Computed values

r2SCAN run on CsNa2TaSe3O [Cm], at 1 GPa finished: calculated band-gap energy = 3.02 eV
HSE06 run on Rb4AuI2Cl [P-1] finished: calculated band-gap energy = 3.72 eV
PBEsol run on W2Rh2CoAl5 [P1], Cm order finished: calculated band-gap energy = 0.00 eV
r2SCAN run on CoCu6 [R-3] finished: calculated band-gap energy = 0.00 eV
B3LYP run on CH6F6N3As [R-3m] finished: calculated band-gap energy = 5.29 eV
HSE06 run on ZnMgSe2 [P1] finished: calculated band-gap energy = 2.86 eV
LDA run on Mn2Ta2CSi2 [I4/mmm] finished: calculated band-gap energy = 0.00 eV
r2SCAN run on KNaCu2S2 [Pmma], Cm ordering, 57% unlike pairs finished: calculated band-gap energy = 0.72 eV